Calculated properties

With r²SCAN+rVV10, we obtain for pyrite-type CdSe2 (Pa-3) an elongation of the equilibrium crystal shape of 1, a flatness of the crystal's equilibrium form of 1, a Wulff area fraction of the main facet family of 72 %, an area-weighted mean surface energy from the Wulff construction of 0.446 J/m^2 and an energy of formation for a particle 5 nanometres in size of -0.375 eV atom⁻¹.
Calculations on orthorhombic Sc2HfS4 (scandium hafnium sulfide) (Cmmm) with r²SCAN+rVV10 yield an elongation of the equilibrium crystal shape of 1.01, a flatness of the crystal's equilibrium form of 1.02, a Wulff area fraction of the main facet family of 61 %, an area-weighted mean surface energy from the Wulff construction of 0.774 J/m^2, an energy of formation for a particle 5 nanometres in size of -1.944 eV atom⁻¹ and a Wadell sphericity of the Wulff polyhedron of 0.85.
With r²SCAN+rVV10, we obtain for orthorhombic Pr-Au-Zn compound PrAuZn (Pnma) an elongation of the equilibrium crystal shape of 1.06, a flatness of the crystal's equilibrium form of 1.18, a Wulff area fraction of the main facet family of 31 %, an area-weighted mean surface energy from the Wulff construction of 1.25 J/m^2, an energy of formation for a particle 5 nanometres in size of -0.478 eV atom⁻¹ and a Wadell sphericity of the Wulff polyhedron of 0.94.
With DFT (r2SCAN), we obtain for Ca2NiN2 (I4/mmm) an elongation of the equilibrium crystal shape of 1.17, a flatness of the crystal's equilibrium form of 1, a Wulff area fraction of the main facet family of 68 %, an area-weighted mean surface energy from the Wulff construction of 0.79 J/m^2, an energy of formation for a particle 5 nanometres in size of -0.742 eV atom⁻¹ and a Wadell sphericity of the Wulff polyhedron of 0.81.
Calculations on monoclinic Ag1 F2 O6 S2 (P21/c) with r²SCAN+rVV10 yield an elongation of the equilibrium crystal shape of 1.04, a flatness of the crystal's equilibrium form of 1.3, a Wulff area fraction of the main facet family of 23 %, an area-weighted mean surface energy from the Wulff construction of 0.27 J/m^2, an energy of formation for a particle 5 nanometres in size of -1.317 eV atom⁻¹ and a Wadell sphericity of the Wulff polyhedron of 0.921.
With DFT (r2SCAN), we obtain for rhombohedral TiNb3O6 (titanium niobium oxide) (R-3) an elongation of the equilibrium crystal shape of 1.48, a flatness of the crystal's equilibrium form of 1, a Wulff area fraction of the main facet family of 99 %, an area-weighted mean surface energy from the Wulff construction of 0.922 J/m^2 and an energy of formation for a particle 5 nanometres in size of -2.674 eV atom⁻¹.
Calculations on NbNi (R-3m) with DFT (r2SCAN) yield an elongation of the equilibrium crystal shape of 1, a flatness of the crystal's equilibrium form of 1.06, a Wulff area fraction of the main facet family of 27 %, an area-weighted mean surface energy from the Wulff construction of 2.56 J/m^2, an energy of formation for a particle 5 nanometres in size of 0.068 eV atom⁻¹ and a Wadell sphericity of the Wulff polyhedron of 0.98.
With r²SCAN+rVV10, we obtain for cubic CdZn3Se4 (cadmium zinc selenide) (P-43m) an elongation of the equilibrium crystal shape of 1, a flatness of the crystal's equilibrium form of 1, a Wulff area fraction of the main facet family of 95.8 %, an area-weighted mean surface energy from the Wulff construction of 0.52 J/m^2, an energy of formation for a particle 5 nanometres in size of -0.686 eV atom⁻¹ and a Wadell sphericity of the Wulff polyhedron of 0.92.
Calculations on SbSi4Te5 (Immm) with r²SCAN+rVV10 (remark: with most of the surface rearranged) yield an elongation of the equilibrium crystal shape of 1.03, a flatness of the crystal's equilibrium form of 1.407, a Wulff area fraction of the main facet family of 38 %, an area-weighted mean surface energy from the Wulff construction of 0.26 J/m^2, an energy of formation for a particle 5 nanometres in size of 0.290 eV atom⁻¹ and a Wadell sphericity of the Wulff polyhedron of 0.93.
Calculations on CaCu5-type ThFe5 with DFT (r2SCAN) yield an elongation of the equilibrium crystal shape of 1.14, a flatness of the crystal's equilibrium form of 1, a Wulff area fraction of the main facet family of 33 %, an area-weighted mean surface energy from the Wulff construction of 1.977 J/m^2, an energy of formation for a particle 5 nanometres in size of 0.251 eV atom⁻¹ and a Wadell sphericity of the Wulff polyhedron of 0.97.
Calculations on hexagonal PrIr3B2 (praseodymium iridium boride) (P6/mmm) with r²SCAN+rVV10 yield an elongation of the equilibrium crystal shape of 1, a flatness of the crystal's equilibrium form of 1.32, a Wulff area fraction of the main facet family of 31 %, an area-weighted mean surface energy from the Wulff construction of 2.19 J/m^2, an energy of formation for a particle 5 nanometres in size of -0.445 eV atom⁻¹ and a Wadell sphericity of the Wulff polyhedron of 0.94.
Calculations on tetragonal Mg2Hg3Se5 (magnesium mercury selenide) (I-4m2) with r²SCAN+rVV10 yield an elongation of the equilibrium crystal shape of 1, a flatness of the crystal's equilibrium form of 1.61, a Wulff area fraction of the main facet family of 38 %, an area-weighted mean surface energy from the Wulff construction of 0.37 J/m^2, an energy of formation for a particle 5 nanometres in size of -0.618 eV atom⁻¹ and a Wadell sphericity of the Wulff polyhedron of 0.86.
Calculations on hexagonal KCuSe (potassium copper selenide) (P63/mmc) with r²SCAN+rVV10 yield an elongation of the equilibrium crystal shape of 1.02, a flatness of the crystal's equilibrium form of 1, an area-weighted mean surface energy from the Wulff construction of 0.49 J/m^2, an energy of formation for a particle 5 nanometres in size of -0.708 eV atom⁻¹ and a Wadell sphericity of the Wulff polyhedron of 0.94.
With DFT (r2SCAN), we obtain for tetragonal CaEu4O5 (calcium europium oxide) (I4/m) an elongation of the equilibrium crystal shape of 1, a flatness of the crystal's equilibrium form of 1.01, an area-weighted mean surface energy from the Wulff construction of 0.67 J/m^2, an energy of formation for a particle 5 nanometres in size of -2.947 eV atom⁻¹, a Wadell sphericity of the Wulff polyhedron of 0.81 and a contribution of {001} to the surface area of the equilibrium crystal shape (ECS) of 32 %.
Calculations on B2 ScIr (Pm-3m) with DFT (r2SCAN) yield an elongation of the equilibrium crystal shape of 1, a flatness of the crystal's equilibrium form of 1, a Wulff area fraction of the main facet family of 54 %, an area-weighted mean surface energy from the Wulff construction of 2.18 J/m^2, an energy of formation for a particle 5 nanometres in size of -0.840 eV atom⁻¹ and a Wadell sphericity of the Wulff polyhedron of 0.96.
Calculations on tetragonal Cs-Hg compound Cs5Hg19 (I4/m) with r²SCAN+rVV10 yield an elongation of the equilibrium crystal shape of 1, a flatness of the crystal's equilibrium form of 1.023 and an energy of formation for a particle 5 nanometres in size of -0.150 eV atom⁻¹.
With DFT (r2SCAN), we obtain for TaW7 (P4/mmm) an elongation of the equilibrium crystal shape of 1.01, a flatness of the crystal's equilibrium form of 1, a Wulff area fraction of the main facet family of 34 %, an area-weighted mean surface energy from the Wulff construction of 3.61 J/m^2, an energy of formation for a particle 5 nanometres in size of 0.400 eV atom⁻¹ and a Wadell sphericity of the Wulff polyhedron of 0.96.
With DFT (r2SCAN), we obtain for tetragonal Ga2 Ge1 Mg1 N4 (I-42m) an elongation of the equilibrium crystal shape of 1, a flatness of the crystal's equilibrium form of 1, a Wulff area fraction of the main facet family of 63 %, an area-weighted mean surface energy from the Wulff construction of 2.02 J/m^2, an energy of formation for a particle 5 nanometres in size of -0.478 eV atom⁻¹ and a Wadell sphericity of the Wulff polyhedron of 0.908.
Calculations on Sc3Te2S (C2/m) with r²SCAN+rVV10 yield an elongation of the equilibrium crystal shape of 1.04, a flatness of the crystal's equilibrium form of 1.07, a Wulff area fraction of the main facet family of 56 %, an area-weighted mean surface energy from the Wulff construction of 0.67 J/m^2, an energy of formation for a particle 5 nanometres in size of -1.441 eV atom⁻¹ and a Wadell sphericity of the Wulff polyhedron of 0.84.
With DFT (r2SCAN), we obtain for monoclinic GaRuO4 (gallium ruthenium oxide) (P21/c) an elongation of the equilibrium crystal shape of 1.44, a flatness of the crystal's equilibrium form of 1.02, an area-weighted mean surface energy from the Wulff construction of 1.202 J/m^2 and an energy of formation for a particle 5 nanometres in size of -1.360 eV atom⁻¹.
With DFT (r2SCAN), we obtain for alpha-YC2 an elongation of the equilibrium crystal shape of 1.5, a flatness of the crystal's equilibrium form of 1, a Wulff area fraction of the main facet family of 75 %, an area-weighted mean surface energy from the Wulff construction of 0.87 J/m^2, an energy of formation for a particle 5 nanometres in size of -0.246 eV atom⁻¹ and a Wadell sphericity of the Wulff polyhedron of 0.79.
Calculations on orthorhombic Ge2 O6 Si1 (Ibam) with DFT (r2SCAN) (remark: with most of the surface rearranged) yield an elongation of the equilibrium crystal shape of 1.02, a flatness of the crystal's equilibrium form of 1.09, a Wulff area fraction of the main facet family of 54 %, an area-weighted mean surface energy from the Wulff construction of 1.03 J/m^2, an energy of formation for a particle 5 nanometres in size of -2.011 eV atom⁻¹ and a Wadell sphericity of the Wulff polyhedron of 0.881.
With r²SCAN+rVV10, we obtain for tetragonal Sc3SnO (scandium tin oxide) (P4/mbm) an elongation of the equilibrium crystal shape of 1, a flatness of the crystal's equilibrium form of 1.02, a Wulff area fraction of the main facet family of 45 %, an area-weighted mean surface energy from the Wulff construction of 1.328 J/m^2, an energy of formation for a particle 5 nanometres in size of -1.494 eV atom⁻¹ and a Wadell sphericity of the Wulff polyhedron of 0.95.
With r²SCAN+rVV10, we obtain for tetragonal Cd4BeTe5 (cadmium beryllium telluride) (I-4) an elongation of the equilibrium crystal shape of 1.01, a flatness of the crystal's equilibrium form of 1, a Wulff area fraction of the main facet family of 66 %, an area-weighted mean surface energy from the Wulff construction of 0.40 J/m^2, an energy of formation for a particle 5 nanometres in size of -0.390 eV atom⁻¹ and a Wadell sphericity of the Wulff polyhedron of 0.91.
With r²SCAN+rVV10, we obtain for AlB2-type TaB2 an elongation of the equilibrium crystal shape of 1, a flatness of the crystal's equilibrium form of 1.05, a Wulff area fraction of the main facet family of 100 %, an area-weighted mean surface energy from the Wulff construction of 1.851 J/m^2, an energy of formation for a particle 5 nanometres in size of -0.556 eV atom⁻¹ and a Wadell sphericity of the Wulff polyhedron of 0.88.
Calculations on stannite-type Cu2HgGeTe4 with r²SCAN+rVV10 yield an elongation of the equilibrium crystal shape of 1, a flatness of the crystal's equilibrium form of 1.09, a Wulff area fraction of the main facet family of 23.8 %, an area-weighted mean surface energy from the Wulff construction of 0.48 J/m^2, an energy of formation for a particle 5 nanometres in size of -0.019 eV atom⁻¹ and a Wadell sphericity of the Wulff polyhedron of 0.96.
With r²SCAN+rVV10, we obtain for hexagonal Co-Sn compound CoSn8 (P-62m) an elongation of the equilibrium crystal shape of 1.44, a flatness of the crystal's equilibrium form of 1, a Wulff area fraction of the main facet family of 48 %, an area-weighted mean surface energy from the Wulff construction of 0.502 J/m^2, an energy of formation for a particle 5 nanometres in size of 0.228 eV atom⁻¹ and a Wadell sphericity of the Wulff polyhedron of 0.93.
Calculations on CdCN2 (R-3m) with DFT (r2SCAN) yield an elongation of the equilibrium crystal shape of 1.675, a flatness of the crystal's equilibrium form of 1, a Wulff area fraction of the main facet family of 100 %, an area-weighted mean surface energy from the Wulff construction of 0.41 J/m^2, an energy of formation for a particle 5 nanometres in size of 0.032 eV atom⁻¹ and a Wadell sphericity of the Wulff polyhedron of 0.77.
With r²SCAN+rVV10, we obtain for hexagonal Y-In compound Y5In3 (P63/mcm) an elongation of the equilibrium crystal shape of 1, a flatness of the crystal's equilibrium form of 1.16, a Wulff area fraction of the main facet family of 25 %, an area-weighted mean surface energy from the Wulff construction of 1.214 J/m^2, an energy of formation for a particle 5 nanometres in size of -0.267 eV atom⁻¹ and a Wadell sphericity of the Wulff polyhedron of 0.97.
With r²SCAN+rVV10, we obtain for orthorhombic Ag2S (silver sulfide) (P212121) (remark: with most of the surface rearranged) an elongation of the equilibrium crystal shape of 1.12, a flatness of the crystal's equilibrium form of 1, a Wulff area fraction of the main facet family of 26 %, an area-weighted mean surface energy from the Wulff construction of 0.638 J/m^2, an energy of formation for a particle 5 nanometres in size of -0.017 eV atom⁻¹ and a Wadell sphericity of the Wulff polyhedron of 0.96.
With r²SCAN+rVV10, we obtain for rhombohedral Bi6WO12 (bismuth tungsten oxide) (R-3) an elongation of the equilibrium crystal shape of 1.417, a flatness of the crystal's equilibrium form of 1, a Wulff area fraction of the main facet family of 33 %, an area-weighted mean surface energy from the Wulff construction of 0.53 J/m^2, an energy of formation for a particle 5 nanometres in size of -1.528 eV atom⁻¹ and a Wadell sphericity of the Wulff polyhedron of 0.92.
Calculations on monoclinic Sr3NbO6 (strontium niobium oxide) (P21/c) with DFT (r2SCAN) yield an elongation of the equilibrium crystal shape of 1.14, a flatness of the crystal's equilibrium form of 1.01, a Wulff area fraction of the main facet family of 25 %, an area-weighted mean surface energy from the Wulff construction of 0.552 J/m^2 and an energy of formation for a particle 5 nanometres in size of -2.839 eV atom⁻¹.